First-principles data

Within GGA-PBEsol, Co2 Fe3 (space group P-3m1) is found to have a N(E) within ~0.2 eV of EF of 0.674 states/eV per atom, a spin polarization around the Fermi energy of -53.48 %, a maximum local spin moment of 2.725 Bohr magnetons, a MAE per unit volume (positive for easy-axis anisotropy) of -0.561 MJ/m³ and an orbital magnetic moment of the most magnetic element of 0.059 Bohr magnetons. As measured, Fe0.6Co0.4 (alloy) has a magnetic anisotropy constant of 0.0045 MJ/m³ (293 K, K1; composition in %).
Co2 Fe5 Sn1 (space group I4/mmm) was studied in GGA-PBEsol, where its N(E) within ~0.2 eV of EF equals 0.806 states/eV per atom, its spin polarization around the Fermi energy equals -47.13 %, its polycrystalline shear modulus in the Voigt-Reuss-Hill approximation equals 60.90 GPa, its VRH Young's modulus equals 164.4 GPa, its elastic stiffness constant C11 equals 266.4 GPa and its elastic stiffness constant C12 equals 106.3 GPa.